{"compound": "cubic intermetallic Mn2CoGa", "space_group": "No. 216", "system": "+2.4% biaxial strain parallel to (111), zero out-of-plane strain", "method": "r2SCAN", "minimum optical phonon frequency ω_min at the Γ point (imaginary modes negative) [cm^-1]": 140.5}
{"compound": "tetragonal lithium gallium germanide LiGa2Ge", "space_group": "No. 123", "method": "PBEsol", "minimum optical phonon frequency ω_min at the Γ point (imaginary modes negative) [cm^-1]": 78.88}
{"compound": "tetragonal tantalum ruthenium germanide TaRu3Ge2", "space_group": "No. 123", "method": "HSE06", "minimum optical phonon frequency ω_min at the Γ point (imaginary modes negative) [cm^-1]": 63.90}
{"compound": "orthorhombic TaSi2 (tantalum disilicide)", "space_group": "No. 63", "system": "at the lattice parameters of HfSi2", "method": "PBEsol", "minimum optical phonon frequency ω_min at the Γ point (imaginary modes negative) [cm^-1]": 40.16}
{"compound": "monoclinic intermetallic AgPt5", "space_group": "No. 12", "method": "r2SCAN", "minimum optical phonon frequency ω_min at the Γ point (imaginary modes negative) [cm^-1]": 74.20}
{"compound": "VNi", "space_group": "P21/m", "system": "-1.6% uniaxial strain along [010]", "method": "SevenNet-l3i5 (machine-learned potential)", "minimum optical phonon frequency ω_min at the Γ point (imaginary modes negative) [cm^-1]": 102.4}
{"compound": "tetragonal TiSi4C5", "space_group": "No. 82", "method": "PET-OMAD-S+D3(BJ) (machine-learned potential)", "minimum optical phonon frequency ω_min at the Γ point (imaginary modes negative) [cm^-1]": 277.9, "directionally averaged lattice thermal conductivity κ_L at 300 K [W/(m K)]": 112.7, "lattice thermal conductivity perpendicular to the c axis at 300 K [W/(m K)]": 109.3, "phonon thermal conductivity along the c-axis at 300 K [W/(m K)]": 119.5, "isotopically pure lattice thermal conductivity κ_pure at 300 K, averaged over x, y and z [W/(m K)]": 122.8}
{"compound": "tetragonal intermetallic FeNi3Al4", "space_group": "No. 123", "method": "SevenNet-0 (machine-learned potential)", "minimum optical phonon frequency ω_min at the Γ point (imaginary modes negative) [cm^-1]": 91.75}
{"compound": "K2NiF4-type C2S", "space_group": "No. 139", "system": "biaxially strained by +2% in the (100) plane", "method": "r2SCAN+D4", "minimum optical phonon frequency ω_min at the Γ point (imaginary modes negative) [cm^-1]": 193.2, "ε_∞ (isotropic average)": 3.497, "orientationally averaged refractive index in the long-wavelength limit": 1.870, "experiment": "unstrained Ca2SiO4 (larnite): refractive index = 1.715 (at 589 nm, single tabulated value)"}
{"compound": "hexagonal intermetallic CrAl2", "space_group": "No. 191", "method": "HISS", "remark": "doubtful: the run may have ended in a false, metastable or unconverged electronic or spin state", "minimum optical phonon frequency ω_min at the Γ point (imaginary modes negative) [cm^-1]": -151.2}
{"compound": "rhombohedral zinc hafnium oxide ZnHfO3", "space_group": "No. 148", "method": "SevenNet-0 (machine-learned potential)", "minimum optical phonon frequency ω_min at the Γ point (imaginary modes negative) [cm^-1]": 98.73}
{"compound": "tetragonal barium platinum oxide Ba3PtO4", "space_group": "No. 139", "method": "r2SCAN", "minimum optical phonon frequency ω_min at the Γ point (imaginary modes negative) [cm^-1]": 22.55}
{"compound": "tetragonal intermetallic Ru2CuAl3", "space_group": "No. 123", "method": "HSE06", "minimum optical phonon frequency ω_min at the Γ point (imaginary modes negative) [cm^-1]": 118.3}
{"compound": "tetragonal MgIn2S4 (magnesium indium sulfide)", "space_group": "No. 111", "system": "at the lattice parameters of MgIn2Se4", "method": "BLYP", "minimum optical phonon frequency ω_min at the Γ point (imaginary modes negative) [cm^-1]": 70.34}
{"compound": "cubic CaSiO3 perovskite", "space_group": "Pm-3m", "system": "+1.5% biaxial strain in the (110) plane", "method": "r2SCAN", "minimum optical phonon frequency ω_min at the Γ point (imaginary modes negative) [cm^-1]": 204.1, "ε_∞ (isotropic average)": 3.562, "orientationally averaged refractive index in the long-wavelength limit": 1.887, "experiment": "unstrained CaSiO3 (wollastonite, P-1): refractive index = 1.632 (at 589 nm, single listed value)"}
{"compound": "Hg3BeSeTe3", "space_group": "Pmm2", "method": "PET-OMAD-S (machine-learned potential)", "minimum optical phonon frequency ω_min at the Γ point (imaginary modes negative) [cm^-1]": 16.72}
{"compound": "Ca3Pd2Au", "space_group": "P4/mmm", "method": "PBEsol", "minimum optical phonon frequency ω_min at the Γ point (imaginary modes negative) [cm^-1]": 57.06}
{"compound": "trigonal lanthanum gold zinc germanide LaAu2ZnGe2", "space_group": "No. 164", "method": "SevenNet-0 (machine-learned potential)", "remark": "doubtful: it relaxed to a cell whose proportions differ from the given one's by over 8%", "minimum optical phonon frequency ω_min at the Γ point (imaginary modes negative) [cm^-1]": 28.35}
{"compound": "tetragonal In2GaAsSb2", "space_group": "No. 119", "method": "PBEsol", "minimum optical phonon frequency ω_min at the Γ point (imaginary modes negative) [cm^-1]": 43.23}
{"compound": "orthorhombic intermetallic MoCo2", "space_group": "No. 71", "system": "biaxially strained by +1% in the (001) plane", "method": "PET-OMat-S (machine-learned potential)", "minimum optical phonon frequency ω_min at the Γ point (imaginary modes negative) [cm^-1]": 128.0}
{"compound": "tetragonal Ga4AlN4As", "space_group": "No. 119", "system": "at a pressure of 10 GPa", "method": "SevenNet-0 (machine-learned potential)", "remark": "doubtful: it relaxed to a cell whose proportions differ from the given one's by over 8%", "minimum optical phonon frequency ω_min at the Γ point (imaginary modes negative) [cm^-1]": 56.97}
{"compound": "cubic intermetallic NbRh3", "space_group": "No. 221", "system": "biaxially strained by +3% in the (110) plane", "method": "PET-OMat-S (machine-learned potential)", "minimum optical phonon frequency ω_min at the Γ point (imaginary modes negative) [cm^-1]": 95.54}
{"compound": "rhombohedral hafnium gallium carbide Hf2GaC", "space_group": "No. 166", "system": "uniaxially strained by -1.5% along [11-20]", "method": "SevenNet-l3i5 (machine-learned potential)", "minimum optical phonon frequency ω_min at the Γ point (imaginary modes negative) [cm^-1]": 101.9}
{"compound": "tetragonal intermetallic SrMgPd2Zn", "space_group": "No. 119", "method": "PBEsol", "minimum optical phonon frequency ω_min at the Γ point (imaginary modes negative) [cm^-1]": 91.71, "phonon-limited basal-plane resistivity at 300 K [μΩ·cm]": 8.461, "c-axis electron-phonon resistivity at 300 K [μΩ·cm]": 10.71, "e-ph coupling constant": 0.191, "electronic MFP λ_e (T = 300 K) [nm]": 18.38}